Simulation summary

Crystal, Symmetry, Case, Method, v_F (Fermi-surface average) [×10⁵ m/s]
hexagonal Rh6Sn4B, "P63/mmc, No. 194", r2SCAN-optimized geometry, r2SCAN meta-GGA, 4.68
CaRh2Ge2, I4/mmm, r2SCAN structure, r2SCAN meta-GGA, 7.15